Simulation summary

We ran r²SCAN+U on the (0001) surface of ScTiO3 (R-3) (ending in Sc over 3 O) and found that its offset of occupied surface levels above the VB edge is 0.99 eV and its half the trace of the surface stress tensor (tensile positive) is -3.2 N/m. When the (10-17) face of rhombohedral chromium tribromide (outermost layer Br, subsurface Br, Br, Cr, Br and Cr) is calculated with r²SCAN+U+rVV10, the Br surface-atom displacement along the outward normal, referenced to the slab center is -0.46 Å.